Simulation summary

Calculations on a metal with a share of the trapped electrons at interstitial H (charge -1; with two electrons trapped on metals) in am-InGaZnO4 with LAK ΔSCF on r2SCAN geometries (remark: not checked against measurements; a learned potential made the glass; without the cell's charged background, about 0.2 eV higher per unit of positive charge; some sites may ionize in a larger cell; some sites include a lasting rearrangement of the glass; most sites are probably less stable than at charge +1) yield a mean Ga 2p core-level binding-energy shift over 18 Ga sites (relative to the Ga mean in the defect-free film) of -0.58 eV, a Ga 2p BE shift vs. the defect-free film's Ga mean (lowest of 18 Ga sites) of -1.13 eV and a Ga 2p BE shift vs. the defect-free film's Ga mean (highest of 18 sites occupied by Ga) of -0.14 eV.
Calculations on a surface O atom (bonded to H, and to O of the adsorbate; accepting an H bond from O, donating an H bond to O; 0.1 Å above the adsorbate-free surface's top heavy atom) beside reacted atomic O (turned into HO2 (with OH from the slab, on Si)) on hydroxylated α-cristobalite SiO2(101) (single silanols, 4.9 OH/nm²) (coverage 0.61 per nm²) with r2SCAN on r2SCAN+rVV10 geometries (remark: other products may be lower) yield a net Bader charge of the oxygen atom in the ground state of -0.69 e.
Calculations on the Langmuir–Hinshelwood step H2* + O* → OH* + H* on the (0001) surface of Ru precovered with 7.9 O per nm² (1.02 nm² cell) with harmonic transition-state theory on rev-vdW-DF2 (remark: this method missed its lab check on clean surfaces' barriers) yield a log10 of the forward reaction rate per site in s⁻¹ at unit coverages and 200 °C of 5.7, a log10 of the forward reaction rate per site in s⁻¹ at unit coverages and 300 °C of 6.9, a log10 of the forward reaction rate per site in s⁻¹ at unit coverages and 400 °C of 7.8 and a 300 °C reverse rate constant per site at unit coverages, log10(k/s⁻¹) of 5.5.
With r2SCAN+rVV10, we obtain for Si(111), with one H on each top Si atom (1.15 nm² cell) a valence band maximum of the slab's upper half relative to vacuum of -4.92 eV and an E_LUMO − E_vac for the upper half of the slab of -3.63 eV.